First-principles data

Experiment gives undoped Cu2HgGeS4 (high-temperature orthorhombic, Pmn21) a band gap of 1.6 eV. Within PBEsol, Cd substituting for Hg in wurtzite-stannite Cu2HgGeS4 (space group Pmn21) (1 in 4) is found to have a theoretical gap between filled and empty levels of 0.151 eV and a theoretical widest gap near the Fermi level of 0.390 eV.
Within r²SCAN, a (010) slab of In2Rb2As2O (space group C2/m) (film 8.6 angstroms in thickness) is found to have an electron affinity of 3.04 eV.
A (110) slab of Sn2In3Ca3 (space group Cmcm) (film 8.7 angstroms in thickness) was studied in PBEsol, where its density of states within about 0.2 eV of the Fermi level equals 0.613 states/eV per atom.
An iron substitutional on copper in 3R-copper aluminum oxide (25% Fe-doped) was studied in PBEsol, where its net spin moment of the cell equals 3 μB and its largest spin moment on one atom equals 2.619 μB.
A neutral native gallium interstitial in Ga5InMg6 (space group C2/m) (vs. pure elements, 24 atoms/cell) was studied in PET-OMat-S (machine-learned potential), where its formation energy equals 0.80 eV.
Within r²SCAN, ordered PdGeSe0.25S0.75 (space group P1) is found to have an energy of mixing from PdGeS and PdGeSe in the Pca21 structure of 6.963 meV/atom.
Within r²SCAN, a neutral Ti vacancy in TiNbC2 (space group P4/mmm) (32-atom cell) is found to have a mean outward shift of the defect site's first shell of neighbours of 0.086 Å and a largest shift of a host atom of 0.092 Å.
A molybdenum substitutional on ruthenium in AlCuRu (space group F-43m) (25% Mo-doped) was studied in LDA (remark: doubtful: the moment doesn't fit the electron count, so bands are partly filled on this k-mesh), where its net spin moment of the cell equals 0.804 μB and its largest spin moment on one atom equals 0.201 μB.
An arsenic substitutional on silicon in palladium silicide (space group Fm-3m) (1 of 8 replaced) was studied in PBEsol, where its substitution energy equals 1.14 eV.
Within PET-MAD-S 1.6 (machine-learned potential), a (11-20) slab of ScFrSe2 (space group P63/mmc) (film 8.0 angstroms in thickness) is found to have a surface energy of 0.32 J/m².
BiSb5Te8 (space group Immm) was studied in PBEsol, where its density of states within about 0.4 eV of the Fermi level equals 0.374 states/eV per atom and its energy of mixing from Bi3Te4 and Sb3Te4 in the Cmmm structure equals -4.898 meV/atom.
Within r²SCAN, an aluminum substitutional on hafnium in AlB2-type hafnium diboride (25% Al-doped) is found to have a lattice constant a of 3.086 Å, a lattice constant c of 3.496 Å, a mean distance from the doped site to its 12 nearest neighbours of 2.489 Å and a change in volume per atom of -2.718 %.
ordered GeSe0.5Te0.5 (space group Pmc21) was studied in rev-vdW-DF2, where its theoretical smallest direct gap equals 0.372 eV.
Within HSE06, KHgC3N3S3 (space group P21/m) is found to have a theoretical widest gap near the Fermi level of 3.273 eV and a theoretical gap between filled and empty levels of 3.273 eV.
Within PBEsol, a (110) slab of HfCu2S3 (space group C2/m) (film 10.8 angstroms in thickness) is found to have an electron affinity of 4.62 eV.
Within SevenNet-l3i5 (machine-learned potential), a (110) slab of CdKRbO2 (space group I4mm) (film 5.6 angstroms in thickness) is found to have a surface energy of 0.13 J/m².